monoclinic HfO₂(1̄11) hydroxylated to 2.3 bridged and 2.3 terminal OH groups/nm², Cl atom (in Cl3Si; bonded to Si) of reacted SiCl4 (split into Cl3Si (on Hf and O) and Cl (on Hf)), θ = 0.76 nm⁻² by r2SCAN ΔSCF on r2SCAN+rVV10 geometries (remark: its lab check passed, but had no case like this; other products may be lower) => core-level Cl 2p3/2 binding energy (from the vacuum level of the adsorbate-free surface, calibrated to one measured line) 204.01 eV
amorphous 1:3:2 indium-gallium-zinc oxide, O atom (bonded to 1 In, 1 Ga and 2 Zn at 1.79 to 2.41 Å), pristine, quenched model 5 by LAK on r2SCAN geometries (remark: such values missed their lab check; a learned potential made the glass) => quadrupole coupling C_Q of ¹⁷O -3.29 MHz
loss of one H atom from adsorbed SiH₃ to the surface, forming SiH₂* and H*, on Si-terminated TaSi₂(101̄2) by rev-vdW-DF2 (remark: this method missed its lab check) => activation barrier from the adsorbed reactant 0.17 eV
cubic carbon (Fd3̄m), Si at an interstitial site (Siᵢ), charge state -1, 1 unpaired electron, free-carrier scattering neglected, defect concentration 1 × 10²⁰ cm⁻³ by r2SCAN + T-matrix and Boltzmann transport (remark: this method missed its lab check on dopants that give free carriers; leaves out scattering by the defect's spin or reorientation) => mean phonon-defect scattering rate (4 THz) 0.95 ns⁻¹, mean phonon-defect scattering rate (6 THz) 8.5 ns⁻¹, mean phonon-defect scattering rate (8 THz) 200 ns⁻¹, mean phonon-defect scattering rate (12 THz) 170 ns⁻¹, mean phonon-defect scattering rate (16 THz) 220 ns⁻¹, mean phonon-defect scattering rate (24 THz) 140 ns⁻¹
an isolated pair of neutral Rb and In atoms, lowest electronic state found, relative to the separate atoms by scalar-relativistic r2SCAN (remark: not checked against measurements) => interaction energy (0.3 Å apart) 10743.3 eV, interaction energy (0.35 Å apart) 7332.9 eV, interaction energy (0.4 Å apart) 5159.6 eV, interaction energy (0.45 Å apart) 3637.7 eV, interaction energy (0.5 Å apart) 2646.0 eV, interaction energy (0.6 Å apart) 1514.8 eV
cluster of 4 Au atoms on Cu(100), unreacted on the surface by r2SCAN+rVV10 (remark: this method missed its lab check; a larger cell may hold a lower, longer shape) => energy of the heaped or upright form less the flat-lying form 1.08 eV
monolayer NbOCl₂ in the NbOI₂ structure, at +4% strain along the metal-oxygen chain axis with the other axis held, relaxed from a polar start by DFT (LDA) (remark: the same calculation in r2SCAN+rVV10 missed its lab check) => polar displacement of the metals along the metal-oxygen chain axis 0.198 Å
amorphous 1:1:2 indium-gallium-zinc oxide, O atom (bonded to 4 Zn; 2.43 Å from the defect) at an O vacancy (charge +2; the missing O was bonded to 1 In, 1 Ga and 2 Zn; nearest metals Zn at 1.8 Å, In at 2.3 Å, Zn at 2.5 Å, Zn at 3.0 Å and Ga at 3.1 Å) by DFT (r2SCAN) (remark: not checked against measurements; a learned potential made the glass; includes a lasting rearrangement of the glass; without the cell's charged background, about 0.2 eV higher per unit of positive charge; with the core hole its sign may differ) => initial-state O 1s binding-energy shift (relative to its element's mean in the defect-free film) -0.04 eV, initial-state O 1s binding-energy shift (relative to the same atom without the defect) -0.01 eV
the gas-phase protolysis SiCl4 + H2O → SiCl3OH + HCl by transition-state theory with Eckart tunneling on r2SCAN-D4//ωB97X-D3(BJ) (remark: the same calculation in ωB97M-V missed its lab check on rates) => log10 of the rate constant in cm³ molecule⁻¹ s⁻¹ (100 °C, high-pressure limit) -24.0, log10 of the rate constant in cm³ molecule⁻¹ s⁻¹ (200 °C, high-pressure limit) -21.6, log10 of the rate constant in cm³ molecule⁻¹ s⁻¹ (300 °C, high-pressure limit) -20.0, log10 of the rate constant in cm³ molecule⁻¹ s⁻¹ (400 °C, high-pressure limit) -18.9
a shorted capacitor of wurtzite Al0.67Sc0.33N (0001) between Nb(110) electrodes, 8 cation planes thick, ordered alloy with zigzag chains of the rarer cation, bcc Nb strained to fit the film, abrupt single-domain model, planes counted from the interface that the polarization points away from by r2SCAN+rVV10 (remark: not checked against measurements; the electrode is strained by up to 5.1%) => mean cation Bader charge in cation plane 7 2.22 e, mean cation Bader charge in cation plane 8 1.79 e
dried amorphous SiO2, with strained, exposed Si and 1.4 free OH per nm², C atom (in C2H4; bonded to 2 H and C, and to O of the surface) of reacted C2H4 (inserted into a surface Si-O bond), coverage 0.69 per nm² by HSE06 ΔSCF on r2SCAN+rVV10 geometries (remark: not checked against measurements; one small patch, and a learned potential made the glass; the surface is metastable, as it has a lower form; other products may be lower) => core-level C 1s binding-energy shift (relative to C bonded to 2 H and C in gaseous C2H4) 1.61 eV
reaction in water in which H₂O₂, acting with HCl, oxidizes the Si–Ge bond of SiH₂(GeH₃)-GeH₃ (a molecular model of SiGe), 3 more explicit waters, c(etchant) = 1 mol/L, etchant preassembled, oxidation in one step by ωB97M-V/SMD//B3LYP-D4 (remark: this method missed its lab check; the change with temperature is unreliable; ωB97M-V's barriers for Ge and SiGe are far above those from measured etch rates) => Gibbs energy barrier at 80 °C (largest rise from the reactants or any minimum reached first) 148.5 kJ/mol, log10 of the Eyring rate per bond in s⁻¹ (80 °C, 1 mol/L of preassociated etchant) -9.1
one F atom replacing one O atom in amorphous In-Ga oxide (In:Ga atomic ratio 1:1), O site originally coordinated by two Ga at 1.90 and 1.92 Å and one In at 2.24 Å by HISS (remark: a learned potential made the glass; not checked against measurements; one site in one model; may include the glass's own relaxation) => transition level below conduction band (+1/-1) -0.29 eV
gas-phase elimination of atomic hydrogen from CoH(CO)⁺ yielding Co(CO)⁺ by ωB97M-V//ωB97X-D3(BJ) (remark: not checked against measurements; a ground state's spin is unsure) => dissociation energy at 0 K 1.55 eV
fourth transition state in the aqueous cleavage of the Ge-N bond of Ge(OH)3-NHGe(OH)3 (a cluster model of the oxidised surface of a nitride of Ge) by F⁻, 3 further explicit waters, etchant at 1 mol/L, associative path; at this point: Ge-N breaks by B3LYP-D4/C-PCM => Ge-N distance (bond to the leaving group) 3.309 Å, magnitude of the imaginary frequency 33 cm-1
the gas-phase reaction Mg(SH)2 → Mg(SH) + SH by a collision-limit estimate on PBE0-D3(BJ) (remark: not checked against measurements) => log10 of an upper bound on the high-pressure rate constant in s⁻¹ (200 °C) -20.0, log10 of an upper bound on the high-pressure rate constant in s⁻¹ (300 °C) -13.5, log10 of an upper bound on the high-pressure rate constant in s⁻¹ (400 °C) -9.0